{"formula": "Im-3m Na(100) on Im-3m Nb(100), fit 4", "xc": "r2SCAN+rVV10", "separation work [J/m2]": 1.07, "minimum atom–atom distance between film and substrate [Å]": 3.33, "CPD [eV]": -0.960}
{"formula": "P21/m MoTe2(001) on I41/amd LuVO4(100), fit 2", "xc": "r2SCAN+rVV10 with HSE06 band edges", "remark": "this method failed a lab check: a barrier's change between two metals on one substrate", "n-SBH [eV]": 0.685, "p-SBH [eV]": 3.74}
{"formula": "hexagonal CdSe(10-10) on a KErTe2(11-20) substrate, fit 2", "xc": "r2SCAN+rVV10", "separation work [J/m2]": 0.528, "minimum atom–atom distance between film and substrate [Å]": 2.76, "interface dipole potential [eV]": 0.448}
{"formula": "MoSi2 on top of CdZnTe2(001)", "xc": "r2SCAN", "interfacial energy γ [J/m2]": 1.92}
{"formula": "MgCN2(01-12)/SiO2(001) [P4_12_12] heterostructure", "xc": "r2SCAN+rVV10 with HSE06 band edges", "valence band offset of MgCN2 with respect to SiO2 [eV]": 1.87, "conduction band offset of MgCN2 with respect to SiO2 [eV]": -0.662}
{"formula": "Cu3Ge(100) on a HfN(100) substrate", "xc": "r2SCAN+rVV10", "separation work [J/m2]": 2.25, "minimum atom–atom distance between film and substrate [Å]": 2.81, "CPD [eV]": 2.72}
{"formula": "PdTe2(0001) on a Cs2TeCl6(111) substrate", "xc": "r2SCAN+rVV10", "remark": "this method failed a lab check: work of separation", "separation work [J/m2]": 0.218}
{"formula": "LaScO3–Ba0.5Pb0.5HfO3 heterointerface, (001) orientation, at the in-plane lattice constant of LaScO3", "xc": "a dielectric-dependent hybrid + SOC", "valence band offset of LaScO3 with respect to Ba0.5Pb0.5HfO3 [eV]": -0.492, "calculated band gap E_g of LaScO3 [eV]": 6.17, "calculated band gap E_g of Ba0.5Pb0.5HfO3 [eV]": 4.00}